First-principles data

optB86b-vdW gives CrMoN2 in P-3m1 (remark: doubtful) a density of states within about 0.2 eV of the Fermi level of 0.684 states/eV per atom and a mean Fermi velocity of 4.327 10⁵ m/s.